Calculated properties

PBEsol run on individual W adatom at the Ru(0001) B-step with triangular microfacets (remark: the adatom is metastable, as it's lower once it enters or rearranges the surface) finished: distance to the nearest Ru atom (at the step's foot) = 2.41 Å, Bader charge (at the step's foot) = 0.52 e, magnitude of its Hirshfeld spin moment (at the step's foot) = 0.00 μB
rev-vdW-DF2 run on single Mn adatom on uncoated RuAl(110) finished: distance to the nearest Ru atom (at its lowest site) = 2.40 Å, height above the clean surface's outermost atom (at its lowest site) = 1.87 Å, Bader charge (at its lowest site) = 0.33 e, magnitude of its Hirshfeld spin moment (at its lowest site) = 3.98 μB